Simulation summary

Compound, Space group, Theory, Result
BaAg2Zn, "R-3m, rhombohedral", r2SCAN meta-GGA, density 6.59 g/cm³; energy above competing phases 45 meV/atom; cohesive energy 2.53 eV/atom; states at Fermi level 0.49 per eV per atom
TlIn3AsP3, "Pmm2, orthorhombic", r2SCAN+rVV10, density 5.61 g/cm³; energy above competing phases 51 meV/atom; cohesive energy 3.23 eV/atom
Cs4KLiGa2F12, "R-3m, rhombohedral", r2SCAN meta-GGA, density 4.47 g/cm³; energy above competing phases -6 meV/atom; cohesive energy 4.16 eV/atom
AuAlSiSe4, I-4, r2SCAN meta-GGA, density 5.40 g/cm³; energy above competing phases 71 meV/atom; cohesive energy 3.66 eV/atom